crystal	system	method	remark	result
a-Al2O3 with a surface OH coverage of 7.2 per nm²	aniline adsorbed, 1.11 nm² periodic slab model	transition-state theory on optB88-vdW//r2SCAN+rVV10	not checked against measurements; one patch of a glass that a learned potential made; the slab has a lower form	Arrhenius activation energy of molecular desorption (250 °C) 1.39 eV; log10 of the rate constant of molecular desorption in s⁻¹ (150 °C) 1.5; log10 of the rate constant of molecular desorption in s⁻¹ (250 °C) 4.7; log10 of the rate constant of molecular desorption in s⁻¹ (350 °C) 6.8; log10 of the rate constant of molecular desorption in s⁻¹ (450 °C) 8.3
a-HfO2 with a surface OH coverage of 6.7 per nm²	(cyclopentadienyl)tris(dimethylamido)hafnium adsorbed on a full inhibitor layer of ethanol (bound by EtOH + OH* → C2H5O* + H2O; 5.9 per nm²), less one molecule per cell,, 1.19 nm² periodic slab model	transition-state theory on HSE06-D3(BJ)//r2SCAN+rVV10	not checked against measurements; one patch of a glass that a learned potential made; with estimated vibrations	Arrhenius activation energy of molecular desorption (250 °C) 0.90 eV; log10 of the rate constant of molecular desorption in s⁻¹ (150 °C) 8.4; log10 of the rate constant of molecular desorption in s⁻¹ (250 °C) 10.4; log10 of the rate constant of molecular desorption in s⁻¹ (350 °C) 11.8
clean Ru(0001) surface	aniline adsorbed, 1.01 nm² periodic slab model	transition-state theory on rev-vdW-DF2//r2SCAN+rVV10	this method missed its lab check on desorption	Arrhenius activation energy of molecular desorption (250 °C) 3.01 eV; log10 of the rate constant of molecular desorption in s⁻¹ (150 °C) -16.8; log10 of the rate constant of molecular desorption in s⁻¹ (250 °C) -10.0; log10 of the rate constant of molecular desorption in s⁻¹ (350 °C) -5.3; log10 of the rate constant of molecular desorption in s⁻¹ (450 °C) -2.0
bare W(110)	methoxo(methyl)bis(methylcyclopentadienyl)hafnium adsorbed on a full inhibitor layer of trimethoxy(propyl)silane (bound by Si(nPr)(OMe)3 → SiC5H13O2* + CH2O* + ½ H2; 2.0 per nm²), 1.48 nm² cell	transition-state theory on optB88-vdW//r2SCAN+rVV10	not checked against measurements; with estimated vibrations	Arrhenius activation energy of molecular desorption (250 °C) 1.27 eV; log10 of the rate constant of molecular desorption in s⁻¹ (150 °C) 3.6; log10 of the rate constant of molecular desorption in s⁻¹ (250 °C) 6.5; log10 of the rate constant of molecular desorption in s⁻¹ (350 °C) 8.5
bare Mo(110)	TaCl5 adsorbed on a full inhibitor layer of butanethiol (bound by BuSH → C4H9S* + ½ H2; 5.9 per nm²), 1.54 nm² cell	transition-state theory on rev-vdW-DF2//r2SCAN+rVV10	not checked against measurements; with estimated vibrations	Arrhenius activation energy of molecular desorption (400 °C) 0.49 eV; log10 of the rate constant of molecular desorption in s⁻¹ (250 °C) 11.9; log10 of the rate constant of molecular desorption in s⁻¹ (400 °C) 13.0
model SiOCH: methylated a-SiO2, 2.8 Si-CH3 nm⁻², 1.4 OH nm⁻²	RuO4 adsorbed on a full inhibitor layer of octylphosphonic acid (bound by OctPO3H2 + OH* → PC8H18O3* + H2O; 0.7 per nm²), 1.45 nm² periodic slab model	transition-state theory on r2SCAN+rVV10	not checked against measurements; one patch of a glass that a learned potential made; the slab may have a lower form; with estimated vibrations	Arrhenius activation energy of molecular desorption (250 °C) 0.40 eV; log10 of the prefactor of molecular desorption in s⁻¹ (250 °C) 15.4; log10 of the rate constant of molecular desorption in s⁻¹ (150 °C) 10.6; log10 of the rate constant of molecular desorption in s⁻¹ (250 °C) 11.6; log10 of the rate constant of molecular desorption in s⁻¹ (350 °C) 12.2
amorphous TiO2 with 4.1 OH per nm²	MoO2Cl2 adsorbed on a full inhibitor layer of bis(dimethylamino)dimethylsilane (bound by SiMe2(NMe2)2 + H* → SiC4H12N* + C2H7N; 2.0 per nm²), 1.46 nm² cell	transition-state theory on optB88-vdW//r2SCAN+rVV10	not checked against measurements; one patch of a glass that a learned potential made; with estimated vibrations	Arrhenius activation energy of molecular desorption (400 °C) 1.17 eV; log10 of the rate constant of molecular desorption in s⁻¹ (250 °C) 5.8; log10 of the rate constant of molecular desorption in s⁻¹ (400 °C) 8.4; log10 of the rate constant of molecular desorption in s⁻¹ (550 °C) 10.0
amorphous Si3N4 with 4.3 NH2 and 4.3 NH per nm²	isopropanol adsorbed, 1.16 nm² cell	transition-state theory on r2SCAN+rVV10	not checked against measurements; one patch of a glass that a learned potential made; the slab has a lower form	Arrhenius activation energy of molecular desorption (250 °C) 0.81 eV; log10 of the prefactor of molecular desorption in s⁻¹ (250 °C) 16.9; log10 of the rate constant of molecular desorption in s⁻¹ (150 °C) 7.3; log10 of the rate constant of molecular desorption in s⁻¹ (250 °C) 9.1; log10 of the rate constant of molecular desorption in s⁻¹ (350 °C) 10.3; log10 of the rate constant of molecular desorption in s⁻¹ (450 °C) 11.2
amorphous WO3 surface bearing 4.1 OH groups per square nanometer, a model of the native oxide on W metal	MoO2Cl2 adsorbed on a full inhibitor layer of ethanol (bound by EtOH + OH* → C2H5O* + H2O; 3.4 per nm²), less one molecule per cell,, 1.46 nm² periodic slab model	transition-state theory on ωB97M-V//r2SCAN+rVV10	not checked against measurements; one patch of a glass that a learned potential made; with estimated vibrations	Arrhenius activation energy of molecular desorption (400 °C) 0.76 eV; log10 of the rate constant of molecular desorption in s⁻¹ (250 °C) 10.5; log10 of the rate constant of molecular desorption in s⁻¹ (400 °C) 12.1; log10 of the rate constant of molecular desorption in s⁻¹ (550 °C) 13.2
a-Ta2O5 with a surface OH coverage of 4.7 per nm²	bis(dimethylamino)dimethylsilane adsorbed, 1.27 nm² periodic slab model	transition-state theory on r2SCAN+rVV10	not checked against measurements; one patch of a glass that a learned potential made; the slab has a lower form	Arrhenius activation energy of molecular desorption (250 °C) 1.35 eV; log10 of the prefactor of molecular desorption in s⁻¹ (250 °C) 20.3; log10 of the rate constant of molecular desorption in s⁻¹ (150 °C) 4.2; log10 of the rate constant of molecular desorption in s⁻¹ (250 °C) 7.3; log10 of the rate constant of molecular desorption in s⁻¹ (350 °C) 9.4; log10 of the rate constant of molecular desorption in s⁻¹ (450 °C) 10.8